a two-atom system of uncharged Cu and Re in free space (zero of energy at infinitely separated atoms, lowest electronic state obtained) was studied in scalar-relativistic MP2 (remark: not checked against measurements; lacks spin-orbit coupling, which matters here), where its interaction potential at an internuclear distance of 1.3 Å equals 36.21 eV, its interaction potential at an internuclear distance of 1.4 Å equals 22.97 eV, its interaction potential at an internuclear distance of 1.6 Å equals 9.102 eV, its interaction potential at an internuclear distance of 1.8 Å equals 2.822 eV, its interaction potential at an internuclear distance of 2 Å equals 0.211 eV and its interaction potential at an internuclear distance of 2.2 Å equals -0.797 eV.